Simulation summary

ωB97M-V//r2SCAN+rVV10 gives the ligand transfer F* + Zn(acac)2 → acac* + ZnF(acac), which hands acac to a top Si atom (originally bonded to 3 O and 1 F) on α-cristobalite SiO2(101) with 4.9 F per nm² (1.63 nm² cell) (remark: not checked against measurements) an adsorption energy before reaction (negative if bound) of -0.62 eV and a reaction energy (from the separated reactants to the separated products) of 0.90 eV.